Simulation summary

At the DFT-r2SCAN level, Y₂TaVO₈ (I-4m2, #119) shows a density of 5.314 g/cm³, a mean distance to the nearest neighbour of 1.866 Å, a lattice constant a of 7.195 Å, a lattice constant c of 6.492 Å, a mean distance from V to its 4 nearest neighbours of 1.716 Å and a mean distance from Ta to its 4 nearest neighbours of 1.847 Å.
At the DFT-r2SCAN level, Ga5PAs3Sb (R3m) shows a density of 5.152 g/cm³, a mean distance to the nearest neighbour of 2.445 Å, a lattice constant a of 4.044 Å, a lattice constant c of 49.57 Å and a mean distance from the Ga site to its 4 nearest neighbours of 2.479 Å.
At the DFT-HSE06 level, ordered BaZr₀.₅Hf₀.₅O₃ (P4/mmm, #123) shows a density of 7.306 g/cm³, a mean distance to the nearest neighbour of 2.255 Å, a lattice constant a of 4.175 Å, a lattice constant c of 8.352 Å and a mean distance from the Hf site to its 6 nearest neighbours of 2.083 Å.
According to rVV10, ordered Si₀.₅Ge₀.₅S (Cm, #8) has a density of 2.916 g/cm³, a mean distance to the nearest neighbour of 2.230 Å, a mean distance from Si to its 4 nearest neighbours of 2.323 Å and a mean distance from Ge to its 4 nearest neighbours of 2.361 Å.
At the DFT-r2SCAN level, Ca₂AsF (Pmmn, #59) shows a density of 3.244 g/cm³, a mean distance to the nearest neighbour of 2.655 Å, a lattice constant a of 3.975 Å, a lattice constant b of 4.331 Å, a lattice constant c of 10.35 Å and a mean distance from As to its 7 nearest neighbours of 3.001 Å.
According to DFT-HSE06, K2GaScO4 (P2/m) has a density of 4.132 g/cm³, a mean distance to the nearest neighbour of 2.227 Å, a lattice constant a of 5.423 Å, a lattice constant b of 3.134 Å, a lattice constant c of 6.344 Å and a β of the conventional cell of 106.8 °.
At the r2SCAN+rVV10 level, Sc₃BiSeTe₅ (Cm, #8) shows a density of 5.821 g/cm³, a mean distance to the nearest neighbour of 2.872 Å, a lattice constant a of 20.53 Å, a lattice constant b of 4.113 Å, a lattice constant c of 7.212 Å and a β of the conventional cell of 96.24 °.
According to DFT-r2SCAN, InAlGaAs2Sb (Cm) has a density of 4.990 g/cm³, a mean distance to the nearest neighbour of 2.538 Å, a lattice constant a of 18.46 Å, a lattice constant b of 4.227 Å, a lattice constant c of 8.478 Å and a β of the conventional cell of 103.6 °.
At the DFT-r2SCAN level, CaCu2Al3 (P6/mmm) shows a density of 4.057 g/cm³, a mean distance to the nearest neighbour of 2.645 Å, a lattice constant a of 5.379 Å, a lattice constant c of 4.053 Å and a mean distance from the Al site to its 8 nearest neighbours of 2.621 Å.
At the DFT-r2SCAN level, ordered Cd₀.₂₅Zn₀.₇₅S₀.₇₅Te₀.₂₅ (P3m1, #156) shows a density of 4.765 g/cm³, a mean distance to the nearest neighbour of 2.402 Å, a lattice constant a of 4.023 Å, a lattice constant c of 13.23 Å and a mean distance from the Cd site to its 4 nearest neighbours of 2.519 Å.
According to DFT-HSE06, MgPb₂Zn₂Se₅ (I-4m2, #119) has a density of 5.419 g/cm³, a mean distance to the nearest neighbour of 2.642 Å, a lattice constant a of 4.252 Å, a lattice constant c of 32.68 Å and a mean distance from the Pb site to its 4 nearest neighbours of 2.932 Å.
At the DFT-PBEsol level, Mn2NiSi (P4/mmm) shows a density of 7.441 g/cm³, a mean distance to the nearest neighbour of 2.462 Å, a lattice constant a of 3.482 Å, a lattice constant c of 3.619 Å and a mean distance from the Ni site to its 8 nearest neighbours of 2.487 Å.